Calculated properties

Ca$_{2}$MgIr$_{3}$Ga$_{4}$ (space group P$\bar{4}$m2, #115) by r2SCAN → reflectance (450 nm) 57 %, reflectance (550 nm) 60 %, reflectance (633 nm) 63 %, reflectance (650 nm) 64 %
SrPdGa$_{6}$ (space group P4/mmm, #123) by r2SCAN → reflectance (450 nm) 58 %, reflectance (550 nm) 58 %, reflectance (633 nm) 57 %, reflectance (650 nm) 57 %
Ca$_{3}$Ni$_{2}$Ga$_{3}$ (space group Cmcm, #63) by r2SCAN → reflectance (450 nm) 53 %, reflectance (550 nm) 59 %, reflectance (633 nm) 59 %, reflectance (650 nm) 59 %
Y$_{2}$CrAuC (space group P4/mmm, #123) by r2SCAN → reflectance (450 nm) 44 %, reflectance (550 nm) 41 %, reflectance (633 nm) 47 %, reflectance (650 nm) 47 %
La$_{4}$ScAg$_{5}$ (space group P4/mmm, #123) by r2SCAN → reflectance (450 nm) 49 %, reflectance (550 nm) 47 %, reflectance (633 nm) 52 %, reflectance (650 nm) 54 %
HfNi$_{4}$P$_{2}$ (space group P4$_{2}$/mnm, #136) by r2SCAN → reflectance (450 nm) 42 %, reflectance (550 nm) 41 %, reflectance (633 nm) 49 %, reflectance (650 nm) 51 %
SrGa$_{2}$Bi (space group P2$_{1}$/m, #11) by r2SCAN+rVV10 → reflectance (450 nm) 54 %, reflectance (550 nm) 54 %, reflectance (633 nm) 55 %, reflectance (650 nm) 55 %
Sc4Rh2PtZn (space group R-3m) by r2SCAN → reflectance (450 nm) 29 %, reflectance (550 nm) 41 %, reflectance (633 nm) 54 %, reflectance (650 nm) 56 %
VMnPtGa (space group F$\bar{4}$3m, #216) by r2SCAN → reflectance (450 nm) 47 %, reflectance (550 nm) 51 %, reflectance (633 nm) 49 %, reflectance (650 nm) 48 %
RhS$_{2}$Br$_{12}$ (space group R$\bar{3}$m, #166) by r2SCAN+rVV10 → reflectance (450 nm) 34 %, reflectance (550 nm) 33 %, reflectance (633 nm) 26 %, reflectance (650 nm) 25 %
LaSc$_{2}$Zr (space group P4/mmm, #123) by r2SCAN → reflectance (450 nm) 59 %, reflectance (550 nm) 63 %, reflectance (633 nm) 63 %, reflectance (650 nm) 62 %
Sr2CaRh4Sb3 (space group P-4m2) by r2SCAN → reflectance (450 nm) 41 %, reflectance (550 nm) 48 %, reflectance (633 nm) 51 %, reflectance (650 nm) 51 %